DFT results

crystal  space group  system  method  cubic-to-harmonic force ratio in percent at classical thermal displacements  four-phonon share of heat-carrying phonon scattering in per cent  coherence contribution to lattice thermal conductivity in percent
ThBa3Se7  Imm2  at T = 300 K  r²SCAN+rVV10  21  7  8
ScYO2Te  P2_1/m  at T = 300 K  r²SCAN  14  5  3
Ni3B7O13I  F-43c  at T = 300 K  r²SCAN+U  10  7  37
Ni2Y2O7  Fd-3m  at T = 600 K  r²SCAN+U  18  16  15
Ga2MnSe2S2  P1  at T = 600 K  r²SCAN  27  15  3
AlInO3  Pnma  at T = 300 K  r²SCAN  12  8  8
w-BN  -  at T = 600 K  r²SCAN  10  6  0.00
B20 RuGe  P213  at 300 K  r²SCAN  14  4  2
K3Ca2UO6  C2/m  at 600 K  r²SCAN+U  24  11  16
chalcopyrite ZnGeP2  -  at T = 600 K  r²SCAN  23  16  1
Al4GaP5  Imm2  at T = 300 K  r²SCAN  16  6  1
CuBiO2  P2_1/m  at T = 600 K  r²SCAN+rVV10  27  16  12
raspite-type WPbO4  -  at T = 600 K  r²SCAN  20  21  48
PtCuPS2  Cmc2_1  at T = 600 K  r²SCAN  20  18  2
MgV4S8  F-43m  at 600 K  r²SCAN  23  5  5
Al2PbO4  Ama2  at T = 300 K  r²SCAN  15  22  16
LaB2O4Cl  P-1  at 300 K  r²SCAN  13  11  7
GaIn3Sb4  P-43m  at T = 600 K  r²SCAN+rVV10  26  30  3
Zn2MoO4(TeO3)  P21  at 300 K  r²SCAN  15  16  26
Sn2Ho2O7  Fd-3m  at T = 300 K  r²SCAN  13  16  16
perovskite MnGdO3  -  at T = 600 K  r²SCAN+U  21  11  20
TiAlN2  P4/mmm  at T = 300 K  r²SCAN  12  7  1
Ca3NF3  Pm-3m  at 300 K  r²SCAN  15  15  3
CeLa2Cs2S6  C2/m  at T = 600 K  r²SCAN+rVV10  29  16  14